LuHf2Ru3Si3 (#38); r2SCAN+rVV10, from the Fermi surface; average plasma frequency ωp: 3.83 eV